First-principles data

We ran DFT-r2SCAN on Cu3 Pd4 Sb1 [Pmma, No. 51] and found that its interband ε2 (0.5 eV) is 53, its interband ε2 (0.75 eV) is 50, its interband ε2 (1 eV) is 43, its interband ε2 (1.25 eV) is 30, its interband ε2 (1.5 eV) is 25 and its interband ε2 (2 eV) is 16. We ran DFT-r2SCAN on Al2 Ga1 Mg1 Pd4 [R-3m, No. 166] and found that its interband ε2 (3 eV) is 7.5 and its interband ε2 (5 eV) is 6.4. When Ir3 Si4 Y2 [Cmce, No. 64] is calculated with DFT-r2SCAN, the interband ε2 (0.5 eV) is 47, the interband ε2 (0.75 eV) is 39, the interband ε2 (1 eV) is 29, the interband ε2 (1.25 eV) is 25, the interband ε2 (1.5 eV) is 18 and the interband ε2 (2 eV) is 12. When Cu2 Ru1 Y4 Zn1 [R-3m, No. 166] is calculated with DFT-r2SCAN, the interband ε2 (3 eV) is 8.8 and the interband ε2 (5 eV) is 7.8. We ran DFT-r2SCAN on Os3Sn7 [Im-3m] and found that its interband ε2 (3 eV) is 23 and its interband ε2 (5 eV) is 21. We ran DFT-r2SCAN on Al4 Mg1 Y1 [Immm, No. 71] and found that its interband ε2 (0.5 eV) is 31, its interband ε2 (0.75 eV) is 42, its interband ε2 (1 eV) is 40, its interband ε2 (1.25 eV) is 41, its interband ε2 (1.5 eV) is 34 and its interband ε2 (2 eV) is 36. When In2 La8 Rh1 [C2/m, No. 12] is calculated with DFT-r2SCAN, the interband ε2 (0.5 eV) is 70, the interband ε2 (0.75 eV) is 53, the interband ε2 (1 eV) is 42, the interband ε2 (1.25 eV) is 36, the interband ε2 (1.5 eV) is 33 and the interband ε2 (2 eV) is 24. We ran DFT-r2SCAN on Au8Ga2Sn [C2/m] and found that its interband ε2 (0.5 eV) is 106, its interband ε2 (0.75 eV) is 72, its interband ε2 (1 eV) is 54, its interband ε2 (1.25 eV) is 40, its interband ε2 (1.5 eV) is 27 and its interband ε2 (2 eV) is 17. We ran r2SCAN+rVV10 on Hg2 S1 Te1 [R3m, No. 160] and found that its interband ε2 (0.5 eV) is 4.5, its interband ε2 (0.75 eV) is 3.5, its interband ε2 (1 eV) is 3.6, its interband ε2 (1.25 eV) is 3.6, its interband ε2 (1.5 eV) is 3.6 and its interband ε2 (2 eV) is 8.4. We ran DFT-r2SCAN on YIr2P [I41/amd] and found that its interband ε2 (0.5 eV) is 33, its interband ε2 (0.75 eV) is 28, its interband ε2 (1 eV) is 21, its interband ε2 (1.25 eV) is 25, its interband ε2 (1.5 eV) is 21 and its interband ε2 (2 eV) is 20. When La2 Ni1 Rh1 Zn4 [Amm2, No. 38] is calculated with DFT-r2SCAN, the interband ε2 (0.5 eV) is 53, the interband ε2 (0.75 eV) is 33, the interband ε2 (1 eV) is 29, the interband ε2 (1.25 eV) is 26, the interband ε2 (1.5 eV) is 23 and the interband ε2 (2 eV) is 19. When Bi3 In1 [C222, No. 21] is calculated with r2SCAN+rVV10, the interband ε2 (3 eV) is 6.2 and the interband ε2 (5 eV) is 4.3.